Crystal & System & Theory & Remark & 200 °C forward rate constant, log10(k/s⁻¹) & 300 °C forward rate constant, log10(k/s⁻¹) & 400 °C forward rate constant, log10(k/s⁻¹) & lg(k$_{rev}$/s⁻¹) at 300 °C, site-normalised, unit coverages \\
\hline
the reaction Ru(acac)3* → Ru(CH3C(O)CHC(CH2)O)(acac)2* + H* on Ru(10-11) & acac: acetylacetonate & harmonic transition-state theory on rev-vdW-DF2 & this method missed its lab check on barriers; close to its periodic image, so may depend on the cell's size & 12.5 & 12.6 & 12.6 & 6.3 \\